DFT results

Calculations on MgMo2O4 (Fd-3m) (at 6 GPa) with MS-PBEl yield a volume per atom of 11 Å^3/atom.

Calculations on AlMg₂NaS₄ (I4̄2m, No. 121) with HSE06 yield an enthalpy of formation of -1.5 eV/atom.

With vdW-DF-cx, we obtain for HfCdZn (P4/nmm) a calculated Eg of 0.0 eV.

With r2SCAN+rVV10, we obtain for NbHf₂TiC₂ (Pm, No. 6) an average DOS within approximately ±0.2 eV of the Fermi level of 0.586 states/eV per atom.

Calculations on Au₂YAs₂ (P3̄m1, No. 164) with PET-OMat-S (machine-learned potential) yield a volume per atom of 22 Å^3/atom.

With r²SCAN, we obtain for ZrGeSb (P4/nmm, No. 129) (uniaxial strain ε = +2% along [001]) a lattice constant a of 3.808 Å, a lattice parameter c of 8.870 Å, a volumetric mass density of 7.375 g/cc, an average distance from each atom to its closest neighbor of 2.859 Å, a shortest Ge–neighbor distance in the first coordination shell of 2.693 Å and a longest Ge bond length in the first coordination shell of 2.913 Å.

Calculations on In₂KF₇ (Cmmm, No. 65) with MS-PBEl (remark: doubtful) yield a hole effective mass (harmonic mean over directions) of 4.437 m_e.

Calculations on VF₂Cl₂ (P2/c, No. 13) (external pressure of 4.5 GPa) with HISS yield a magnetic moment per atom of 0.2 μ_B/atom.

Calculations on Cu₂LaMg (P6₃/mmc, No. 194) with PBEsol yield an intrinsic resistivity at 300 K of 47 μΩ cm.

Calculations on LiGe2H3O5 (P1) with r²SCAN yield a volume per atom of 13 Å^3/atom.

With r²SCAN, we obtain for Hf₂N₂Te (Immm, No. 71) (remark: doubtful: two programs disagree under PBEsol) a hole effective mass (harmonic mean over directions) of 0.668 m_e.

With HSE06, we obtain for AlGa₂PAs₂ (Imm2, No. 44) (remark: doubtful: it includes the strain energy of another functional's geometry) an enthalpy of formation of -0.5 eV/atom.

With PBEsol, we obtain for AlIn₂N₃ (P3m1, No. 156) (external pressure of 10 GPa) a volume per atom of 13 Å^3/atom.

With LDA, we obtain for Fe₂LaSrO₆ (Fm3̄m, No. 225) (remark: doubtful: it includes the strain energy of another functional's geometry) a mixing energy relative to SrFeO₃ and LaFeO₃ in the Pm3̄m structure of -39.54 meV atom⁻¹.

With PBEsol, we obtain for HgSb₂Se₂Cl₂ (C2/m, No. 12) (remark: without LO-TO splitting) a highest-frequency Γ mode without LO–TO splitting of 201 1/cm.

Calculations on Li₂Na₄PSb (Amm2, No. 38) with PBEsol yield an enthalpy of formation of -0.4 eV/atom.

With rev-vdW-DF2, we obtain for InCuPt₂ (Cmmm, No. 65) a volume per atom of 16 Å^3/atom.

With WC, we obtain for HfNi4Cu (F-43m) an average DOS within approximately ±0.2 eV of the Fermi level of 0.645 states/eV per atom.

With rVV10, we obtain for GeSb2S2Te2 (R3m) (+1.2% shear strain between [11-20] and [0001]) a lowest zone-center optical phonon frequency (negative if imaginary) of 25.62 1/cm.

With SevenNet-0 (machine-learned potential), we obtain for NiRu₂Sc₃ (P4/mmm, No. 123) a lowest zone-center optical phonon frequency (negative if imaginary) of 58.61 1/cm.

Calculations on CuMgSr (P4/nmm, No. 129) with r2SCAN+SOC yield a volume per atom of 26 Å^3/atom.

With HSE06, we obtain for NiPdZrSi₂ (I4̄m2, No. 119) (remark: without LO-TO splitting) a highest-frequency Γ mode without LO–TO splitting of 514 1/cm.

Calculations on 2H-TaS₂ (+3% (0001) biaxial strain) with LDA yield an average DOS within approximately ±0.2 eV of the Fermi level of 0.865 states/eV per atom, a strain energy of 26.28 meV atom⁻¹ and a half-trace of the in-plane stress tensor (compression negative) of 7.668 GPa.

With r²SCAN, we obtain for Fe4Al3 (I4/mmm) a lattice constant a of 3.029 Å, a lattice parameter c of 19.41 Å, a volumetric mass density of 5.677 g/cc, an average distance from each atom to its closest neighbor of 2.504 Å, a shortest Fe–neighbor distance in the first coordination shell of 2.474 Å and a longest Fe bond length in the first coordination shell of 3.056 Å.